First-principles data

[DFT (r2SCAN)] Sc3Mo4 (I4/mmm), (100) surface, 6.3 Å film: mean distance to the nearest neighbour = 2.640 Å, distance between the film's outermost nuclei = 5.122 Å, shortest distance between two atoms = 2.404 Å
[DFT-PBEsol] MgZnSn6O8, sheet: mean distance to the nearest neighbour = 2.137 Å, height between the outermost atoms = 6.870 Å, lattice constant a = 5.443 Å, mean distance from Mg to its 4 nearest neighbours = 1.974 Å, mean distance from Zn to its 4 nearest neighbours = 1.991 Å
[DFT (r2SCAN)] (110)-oriented Mo3Cr4 surface (I4/mmm, No. 139), 10.5-Å-thick slab: mean distance to the nearest neighbour = 2.449 Å, distance between the film's outermost nuclei = 8.554 Å, shortest distance between two atoms = 2.334 Å
[DFT (r2SCAN)] (0001)-oriented VCo3 surface (R-3m, No. 166), 19.9-Å-thick slab (remark: doubtful): mean distance to the nearest neighbour = 2.432 Å, distance between the film's outermost nuclei = 18.24 Å, shortest distance between two atoms = 2.410 Å
[DFT-PBEsol] (010)-oriented ordered In0.5Al0.5Sb surface (Cm, No. 8), 5.6-Å-thick slab: mean distance to the nearest neighbour = 2.893 Å, distance between the film's outermost nuclei = 3.540 Å, shortest distance between two atoms = 2.821 Å
[hybrid DFT (HSE06)] (010)-oriented RbGeF2Cl surface (P21/m, No. 11), 9.0-Å-thick slab: mean distance to the nearest neighbour = 2.130 Å, distance between the film's outermost nuclei = 8.866 Å, shortest distance between two atoms = 1.808 Å
[DFT (r2SCAN)] Cu5Sn (Cmmm), (100) surface, 3.8 Å film: mean distance to the nearest neighbour = 2.463 Å, distance between the film's outermost nuclei = 2.914 Å, shortest distance between two atoms = 2.394 Å
[DFT (r2SCAN)] (010)-oriented TiMoAl2 surface (Imm2, No. 44), 12.6-Å-thick slab: mean distance to the nearest neighbour = 2.673 Å, distance between the film's outermost nuclei = 10.69 Å, shortest distance between two atoms = 2.591 Å
[DFT (r2SCAN)] (0001)-oriented Cu2Sn3 surface (R-3c, No. 167), 5.2-Å-thick slab: mean distance to the nearest neighbour = 2.511 Å, distance between the film's outermost nuclei = 3.906 Å, shortest distance between two atoms = 2.410 Å
[DFT (r2SCAN)] (100)-oriented HfPtNiZn surface (I-4m2, No. 119), 9.9-Å-thick slab: mean distance to the nearest neighbour = 2.647 Å, distance between the film's outermost nuclei = 8.282 Å, shortest distance between two atoms = 2.526 Å
[DFT (r2SCAN)] (010)-oriented Sc6ZnSe5 surface (C2/m, No. 12), 11.4-Å-thick slab: mean distance to the nearest neighbour = 2.641 Å, distance between the film's outermost nuclei = 9.871 Å, shortest distance between two atoms = 2.507 Å
[DFT (r2SCAN)] (001)-oriented LaRuIn4 surface (Pmma, No. 51), 7.4-Å-thick slab: mean distance to the nearest neighbour = 2.856 Å, distance between the film's outermost nuclei = 5.242 Å, shortest distance between two atoms = 2.625 Å